Computed values

formula; system; functional; remark; result
isolated slab with 6 metal-atom layers built from bulk P42/nmc Hf0.5Zr0.5O2 in the (001) orientation; Miller indices referred to a 3.6 × 3.6 × 5.2 Å cell, alternating Hf and Zr planes, 2 HF adsorbed per 26 Å² cell on each surface; PBEsol on r2SCAN+rVV10 geometries; "not checked against measurements; it may have no barrier to the lower form; only metastable"; "surface energy σ (mean of both faces, relative to the crystal and free HF at 0 K) -0.55 J/m^2; relative energy (references: bulk monoclinic P21/c and free HF, 0 K) -40.3 meV per cation; reaction energy per HF taken up by the bare film (negative if exothermic) -1.557 eV"
Pmn21-HfO2 (polar orthorhombic) as a freestanding (100) slab 7 cation layers thick; indexing cell: 3.4 × 5.1 × 3.8 Å, adsorbates: none; one-shot HSE06 on r2SCAN+rVV10 orbitals and geometries; "not checked against measurements; it may have no barrier to the lower form; only metastable"; "surface energy σ (mean of both faces) 1.85 J/m^2; total energy relative to the bulk m-phase (P21/c) 775.9 meV per cation"
a free-standing (101) film of 5 cation layers cut from tetragonal (P42/nmc) ZrO2; indexed on a 3.6 × 3.6 × 5.2 Å cell, in-plane lattice relaxed, with areas as cut, bare; PBEsol on r2SCAN+rVV10 geometries; not checked against measurements; "surface energy σ (mean of both faces) 1.02 J/m^2; total energy relative to the bulk m-phase (P21/c) 369.7 meV per cation; polymorph energy of the bulk from which the slab was cut, measured from the monoclinic (P21/c) bulk 78.7 meV per cation; absolute value of the vacuum-level discontinuity across the film 0.00 eV"